First-principles data

Formula	Space group	System	Method	Remark	E_surf [J m-2]
Pb3Sn2SeTe4	I4/mmm	(110) surface, 9.5 Å film	r2SCAN+rVV10	-	0.37
Cd3O2Cl2	P21/c	(001) surface, 14.9 Å film	PBEsol	-	0.63
monoclinic AgCaSr	C2/m	(110) face, 16.1 Å film	HISS	doubtful: it includes the strain energy of another functional's geometry	0.56
tetragonal AsCd4ISe2	I-42m	(100) face, 6.2 Å film	r²SCAN	-	0.38
Fe4Pt3Ni	P4/mmm	(110) surface, 5.6 Å film	SOGGA	doubtful: it includes the strain energy of another functional's geometry	2.68
tetragonal Cl2I2MgRb2	I4/mmm	(100) face, 12.7 Å film	mBEEF	doubtful: it includes the strain energy of another functional's geometry	0.20
tetragonal Ag2SrZn2	P4/nmm	(100) face, 8.9 Å film	r²SCAN	-	0.79
monoclinic AsAuTe	C2/m	(100) face, 11.5 Å film	PET-OMat-S (machine-learned potential)	-	0.38